Computed values

K4AgAsSe in R3m was studied in r²SCAN+rVV10, where its density ρ equals 2.80 g cm⁻³, its energy above the lowest-energy combination of other phases equals 107 meV per atom and its atomisation energy per atom equals 2.53 eV per atom. Ca<sub>16</sub>Hf<sub>15</sub>TeO<sub>48</sub> in P-1 was studied in PBEsol, where its density ρ equals 6.93 g cm⁻³ and its energy above the lowest-energy combination of other phases equals 15 meV per atom. When Ta5Si3 (I4/mcm) is measured, the density is 13.3 g/cm³ (β, Si3W5 type). Within r2SCAN, alpha-Ta<sub>5</sub>Si<sub>3</sub> in I4/mcm is found to have a density ρ of 13.01 g cm⁻³, an energy above the lowest-energy combination of other phases of 53 meV per atom, an atomisation energy per atom of 7.34 eV per atom and an electronic DOS g(E<sub>F</sub>) of 0.42 per eV per atom. C2SF6 in P-1 was studied in r²SCAN+rVV10, where its density ρ equals 2.41 g cm⁻³ and its atomisation energy per atom equals 3.79 eV per atom. Within r²SCAN+rVV10, ScZr<sub>3</sub>C<sub>3</sub> in C2/m is found to have a density ρ of 5.63 g cm⁻³, an energy above the lowest-energy combination of other phases of 29 meV per atom, an atomisation energy per atom of 7.35 eV per atom and an electronic DOS g(E<sub>F</sub>) of 0.29 per eV per atom. Sc6MoO12 in R-3 was studied in r2SCAN, where its density ρ equals 4.32 g cm⁻³, its energy above the lowest-energy combination of other phases equals 8 meV per atom and its atomisation energy per atom equals 6.84 eV per atom. Within r²SCAN+rVV10, CsNaAgSeCl in Cmc2<sub>1</sub> is found to have a density ρ of 4.30 g cm⁻³ and an atomisation energy per atom of 3.12 eV per atom. Bi<sub>2</sub>Cu<sub>4</sub>ThO<sub>4</sub>S<sub>4</sub> in I4/mmm (treated as non-magnetic) was studied in r²SCAN+rVV10, where its density ρ equals 7.50 g cm⁻³, its atomisation energy per atom equals 4.72 eV per atom and its electronic DOS g(E<sub>F</sub>) equals 0.49 per eV per atom. Ti<sub>4</sub>N<sub>5</sub> in P-1 was studied in r2SCAN, where its density ρ equals 4.71 g cm⁻³, its energy above the lowest-energy combination of other phases equals 32 meV per atom, its atomisation energy per atom equals 6.48 eV per atom and its electronic DOS g(E<sub>F</sub>) equals 0.22 per eV per atom. ilmenite-type TlSbO<sub>3</sub> in R-3 was studied in r²SCAN+rVV10, where its density ρ equals 7.21 g cm⁻³ and its atomisation energy per atom equals 4.17 eV per atom. Bi<sub>2</sub>Mg<sub>8</sub>Te<sub>5</sub> in P3m1 was studied in r²SCAN+rVV10, where its density ρ equals 4.21 g cm⁻³, its energy above the lowest-energy combination of other phases equals 43 meV per atom and its atomisation energy per atom equals 2.88 eV per atom. Within r²SCAN+U+rVV10, HgCo12Si16O41Cl8 in Cm is found to have a density ρ of 3.68 g cm⁻³ and an energy above the lowest-energy combination of other phases of 26 meV per atom. Pb26BeS27 in R3m (no spin) was studied in r²SCAN+rVV10, where its density ρ equals 7.35 g cm⁻³ and its atomisation energy per atom equals 3.75 eV per atom. Within r²SCAN+D4, Bi<sub>2</sub>OS<sub>2</sub> in Cmcm is found to have a density ρ of 7.58 g cm⁻³ and an energy above the lowest-energy combination of other phases of 21 meV per atom. Within r²SCAN+U, Li<sub>2</sub>FeO<sub>2</sub> in C2/m is found to have a density ρ of 3.78 g cm⁻³ and an energy above the lowest-energy combination of other phases of 66 meV per atom. Within r2SCAN, Nb<sub>2</sub>GeN in Cmcm is found to have a density ρ of 8.25 g cm⁻³, an energy above the lowest-energy combination of other phases of 223 meV per atom, an atomisation energy per atom of 6.05 eV per atom and an electronic DOS g(E<sub>F</sub>) of 0.45 per eV per atom.